Compound	Symmetry	System	Functional	Result
Y3NS	C2/m	spin-orbit: if heavy	r²SCAN	logarithmic mean energy of the phonons that couple in r2SCAN, with any correction for spin-orbit coupling 22.2 meV; product of λ and the phonons' mean square energy in r2SCAN, with any correction for spin-orbit coupling 232 meV²
2H-MoSe2	P63/mmc	-	r2SCAN+D4	volume 20.8 Å³ per atom